NaSrBeF5 (C2/c) | r2SCAN shifted to the HSE06 gap | n_c(589 nm): 1.38 | refractive index at 589 nm normal to the bc plane: 1.39 | index of refraction for b-polarized light (589 nm): 1.40
K2PbCrCl6 (P-1) | r2SCAN+U+rVV10 shifted to the HSE06 gap | principal refractive index at 589 nm (23° from a): 1.81 | index of refraction at 22° to the b-axis for a wavelength of 589 nm: 1.83 | principal refractive index at 589 nm (axis inclined 55° to c): 1.87
Ca3AlTi2Si3O14F (P-1) | r2SCAN shifted to the HSE06 gap | principal refractive index at 589 nm (axis inclined 44° to c): 1.84 | principal refractive index at 589 nm (44° from a): 1.85 | index of refraction for b-polarized light (589 nm): 1.96
HfTi2Ni4Sb4 (I-42m) | r2SCAN shifted to the HSE06 gap | ordinary-ray index of refraction at a wavelength of 589 nm: 5.11 | n_c(589 nm): 4.80
Rb2BaSnSe4 (I-42m) | r2SCAN+rVV10 shifted to the HSE06 gap | ordinary-ray index of refraction at a wavelength of 589 nm: 2.39 | n_c(589 nm): 2.46
CaGe2VO6 (C2/c) | r2SCAN+U shifted to the HSE06 gap | principal refractive index at 589 nm (axis inclined 19° to c): 1.91 | index of refraction for b-polarized light (589 nm): 1.93 | principal refractive index at 589 nm (33° from a): 2.03
Tl3Bi2ScS6 (C2/m) | r2SCAN+rVV10 shifted to the HSE06 gap | RI (λ = 589 nm, ⊥ ab plane): 3.88 | index of refraction for b-polarized light (589 nm): 3.91 | n (E ∥ a, λ = 589 nm): 3.92
Cs4La3YS8 (R-3m) | r2SCAN+rVV10 shifted to the HSE06 gap | ordinary-ray index of refraction at a wavelength of 589 nm: 2.28 | n_c(589 nm): 2.19
CsGeICl2 (Cm) | r2SCAN+rVV10 shifted to the HSE06 gap | n (E ∥ a, λ = 589 nm): 2.07 | index of refraction for b-polarized light (589 nm): 2.11 | n_c(589 nm): 3.85
In6Br5Cl (Immm) | r2SCAN+rVV10 shifted to the HSE06 gap | n (E ∥ a, λ = 589 nm): 2.90 | index of refraction for b-polarized light (589 nm): 2.90 | n_c(589 nm): 2.91
CsCuC2 (P42/mmc) | r2SCAN shifted to the HSE06 gap | ordinary-ray index of refraction at a wavelength of 589 nm: 2.10 | n_c(589 nm): 1.71
K8H3Cl4F (R-3m) | r2SCAN+rVV10 shifted to the HSE06 gap | ordinary-ray index of refraction at a wavelength of 589 nm: 1.57 | n_c(589 nm): 1.58
TmCrO4 (I4122) | r2SCAN+U shifted to the HSE06 gap | ordinary-ray index of refraction at a wavelength of 589 nm: 2.52 | n_c(589 nm): 2.64
Rb2NaNp3O12 (R-3m) | r2SCAN shifted to the HSE06 gap + spin-orbit coupling | ordinary-ray index of refraction at a wavelength of 589 nm: 2.30 | n_c(589 nm): 2.01
CsAgPuCl5 (C2/c) | r2SCAN+rVV10 shifted to the HSE06 gap | principal refractive index at 589 nm (18° from a): 1.69 | principal refractive index at 589 nm (axis inclined 35° to c): 1.72 | index of refraction for b-polarized light (589 nm): 1.72
SrCaYBiO6 (P-4n2) | r2SCAN shifted to the HSE06 gap | ordinary-ray index of refraction at a wavelength of 589 nm: 2.01 | n_c(589 nm): 2.03
zinc telluride (ZnTe) (P-3m1) | r2SCAN+rVV10 shifted to the HSE06 gap | ordinary-ray index of refraction at a wavelength of 589 nm: 3.09 | n_c(589 nm): 2.91 [experiment: ZnTe (zincblende, F-43m): refractive index = 3.06 (single crystal, at 589 nm, 298 K)]
Tl4Nd3TmS8 (R-3m) | r2SCAN+rVV10 shifted to the HSE06 gap | ordinary-ray index of refraction at a wavelength of 589 nm: 2.76 | n_c(589 nm): 2.82
Na2Fe2NpO6 (Cm) | r2SCAN+U shifted to the HSE06 gap | RI (λ = 589 nm, ⊥ ab plane): 2.00 | index of refraction at 8° to the b-axis for a wavelength of 589 nm: 2.72 | principal refractive index at 589 nm (8° from a): 2.91
Li3Y2US6 (C2/m) | r2SCAN shifted to the HSE06 gap | index of refraction at 16° to the b-axis for a wavelength of 589 nm: 2.08 | principal refractive index at 589 nm (16° from a): 2.22 | refractive index (589 nm, nearly ⊥ ab plane): 2.30
K2RuTe3O12 (R-3m) | r2SCAN shifted to the HSE06 gap | ordinary-ray index of refraction at a wavelength of 589 nm: 2.06 | n_c(589 nm): 2.35
C6H24Br2N4O2 (P21/c) | r2SCAN+rVV10 shifted to the HSE06 gap | principal refractive index at 589 nm (38° from a): 1.62 | index of refraction for b-polarized light (589 nm): 1.65 | principal refractive index at 589 nm (axis inclined 40° to c): 1.67
Tl2PrNdS4 (P2/m) | r2SCAN+rVV10 shifted to the HSE06 gap | index of refraction for b-polarized light (589 nm): 2.76 | n (E ∥ a, λ = 589 nm): 2.76 | RI (λ = 589 nm, ⊥ ab plane): 2.79
Al5As3S3 (Pmm2) | r2SCAN shifted to the HSE06 gap | n (E ∥ a, λ = 589 nm): 2.64 | index of refraction for b-polarized light (589 nm): 2.62 | n_c(589 nm): 2.65
InCr2F6 (C2) | r2SCAN+U shifted to the HSE06 gap | principal refractive index at 589 nm (axis inclined 18° to c): 1.65 | index of refraction for b-polarized light (589 nm): 1.67 | principal refractive index at 589 nm (17° from a): 1.69
EuZnAsF (P4/nmm) | r2SCAN shifted to the HSE06 gap | ordinary-ray index of refraction at a wavelength of 589 nm: 3.05 | n_c(589 nm): 2.92
CsLaS2 (R-3m) | r2SCAN+rVV10 shifted to the HSE06 gap | ordinary-ray index of refraction at a wavelength of 589 nm: 2.26 | n_c(589 nm): 2.17
Ga3VO7 (R3m) | r2SCAN shifted to the HSE06 gap | ordinary-ray index of refraction at a wavelength of 589 nm: 2.01 | n_c(589 nm): 1.94
InGaSn2S5 (Cmc21) | r2SCAN+rVV10 shifted to the HSE06 gap | n (E ∥ a, λ = 589 nm): 3.67 | index of refraction for b-polarized light (589 nm): 3.31 | n_c(589 nm): 4.05
TlHgInF2 (P21/m) | r2SCAN+rVV10 shifted to the HSE06 gap | 589 nm index of refraction with vibration direction approximately normal to (100): 2.90 | index of refraction for b-polarized light (589 nm): 4.02 | principal refractive index at 589 nm (axis inclined 6° to c): 4.17
FrAsP2O8 (P-3) | r2SCAN shifted to the HSE06 gap | ordinary-ray index of refraction at a wavelength of 589 nm: 1.66 | n_c(589 nm): 1.70
Ca3SbAs (Pmmn) | r2SCAN+rVV10 shifted to the HSE06 gap | n (E ∥ a, λ = 589 nm): 3.52 | index of refraction for b-polarized light (589 nm): 3.67 | n_c(589 nm): 4.43